First-principles data

Q: What does r²SCAN give for Y₅In₆ [Immm, no. 71]?
A: The ρλ product along the least favorable axis is 36.3 ×10⁻¹⁶ Ω m².

Q: What does r²SCAN+rVV10 give for LaTiSb₃ [Pbcm, no. 57]?
A: The ρλ product along the least favorable axis is 123 ×10⁻¹⁶ Ω m².

Q: What does r²SCAN give for HfZrGa [Fmmm, no. 69]?
A: The ρλ product along the least favorable axis is 20.0 ×10⁻¹⁶ Ω m².

Q: What does r²SCAN give for Fe5Ni4 [I4/mmm]?
A: The ρλ product along the least favorable axis is 11.2 ×10⁻¹⁶ Ω m² and the transport spin polarization is 83 %.

Q: What does r²SCAN give for CeAcB₁₂ [P4/mmm, no. 123]?
A: The ρλ product along the least favorable axis is 19.4 ×10⁻¹⁶ Ω m².

Q: What does r²SCAN give for Pa₂CoC₂ [I4/mmm, no. 139]?
A: The ρλ product along the least favorable axis is 57.6 ×10⁻¹⁶ Ω m².

Q: What does r²SCAN give for Sr5Au2Zn [I4/mcm]?
A: The ρλ product along the least favorable axis is 42.3 ×10⁻¹⁶ Ω m² and the transport spin polarization is -15 %.

Task: estimate the r²SCAN result for SrCdGe [Pnma, no. 62].
Answer: ρλ product along the least favorable axis 229 ×10⁻¹⁶ Ω m²

Task: estimate the r²SCAN result for Hf₂ZrB₆ [P6/mmm, no. 191].
Answer: ρλ product along the least favorable axis 23.6 ×10⁻¹⁶ Ω m²

Task: estimate the r²SCAN result for Mg2Zn [I4/mcm].
Answer: ρλ product along the least favorable axis 10.9 ×10⁻¹⁶ Ω m²

Task: estimate the r²SCAN result for YRh₆In₅ [Cmmm, no. 65].
Answer: ρλ product along the least favorable axis 28.0 ×10⁻¹⁶ Ω m²

Q: What does r²SCAN give for MnCu6Au5 [Immm]?
A: The ρλ product along the least favorable axis is 10.7 ×10⁻¹⁶ Ω m² and the transport spin polarization is 40 %.

Task: estimate the r²SCAN result for Cu6ZnSi [P-6m2].
Answer: ρλ product along the least favorable axis 11.1 ×10⁻¹⁶ Ω m²

Task: estimate the r²SCAN result for La₄NiGe₂ [P2₁/m, no. 11].
Answer: ρλ product along the least favorable axis 79.7 ×10⁻¹⁶ Ω m²

Task: estimate the r²SCAN result for Ba2Rh3 [Cmce].
Answer: ρλ product along the least favorable axis 158 ×10⁻¹⁶ Ω m²

Q: What does r²SCAN give for Gd₃Mg₃PtGe₂ [P-62m, no. 189]?
A: The ρλ product along the least favorable axis is 48.4 ×10⁻¹⁶ Ω m².

Task: estimate the r²SCAN result for Cu2Ag2AuZn2 [C2/m].
Answer: ρλ product along the least favorable axis 11.3 ×10⁻¹⁶ Ω m²

Task: estimate the r²SCAN result for MgCu₅Zn₂ [Immm, no. 71].
Answer: ρλ product along the least favorable axis 9.11 ×10⁻¹⁶ Ω m²

Task: estimate the r²SCAN result for Sc₇C₂Bi₃ [Cmmm, no. 65].
Answer: ρλ product along the least favorable axis 147 ×10⁻¹⁶ Ω m²

Q: What does r²SCAN give for Sr3Au4Ga4 [Immm]?
A: The ρλ product along the least favorable axis is 31.9 ×10⁻¹⁶ Ω m².

Q: What does r²SCAN give for Ni₂Pt₂Cu₃ [C2/m, no. 12]?
A: The ρλ product along the least favorable axis is 19.2 ×10⁻¹⁶ Ω m².

Q: What does r²SCAN+rVV10 give for La₄AuBr₅ [C2/m, no. 12]?
A: The ρλ product along the least favorable axis is 229 ×10⁻¹⁶ Ω m².

Task: estimate the r²SCAN+rVV10 result for La₃Sb₂S [Fddd, no. 70].
Answer: ρλ product along the least favorable axis 39.8 ×10⁻¹⁶ Ω m²

Task: estimate the r²SCAN result for MnCu5In2 [P4/mmm].
Answer: ρλ product along the least favorable axis 28.3 ×10⁻¹⁶ Ω m²

Q: What does r²SCAN give for Ta₅NbC₆ [C2/m, no. 12]?
A: The ρλ product along the least favorable axis is 8.95 ×10⁻¹⁶ Ω m².

Q: What does r²SCAN+rVV10 give for Ba4PdAg [C2/c]?
A: The ρλ product along the least favorable axis is 38.0 ×10⁻¹⁶ Ω m² and the transport spin polarization is 20 %.

Task: estimate the r²SCAN result for δ-Ni₅Ga₃.
Answer: ρλ product along the least favorable axis 16.6 ×10⁻¹⁶ Ω m²

Q: What does r²SCAN give for CaLaGa₄ [Immm, no. 71]?
A: The ρλ product along the least favorable axis is 57.9 ×10⁻¹⁶ Ω m².

Task: estimate the r²SCAN result for Zr₂FeIr₂CuAl₂ [P-4m2, no. 115].
Answer: ρλ product along the least favorable axis 19.5 ×10⁻¹⁶ Ω m²

Q: What does r²SCAN give for ScCu5Au6 [Cmmm]?
A: The ρλ product along the least favorable axis is 12.7 ×10⁻¹⁶ Ω m².

Task: estimate the r²SCAN result for TaCrP [Pnma, no. 62].
Answer: ρλ product along the least favorable axis 30.0 ×10⁻¹⁶ Ω m² and transport spin polarization -42 %

Task: estimate the r²SCAN result for Mg₅Pd₆Zn [Immm, no. 71].
Answer: ρλ product along the least favorable axis 10.3 ×10⁻¹⁶ Ω m²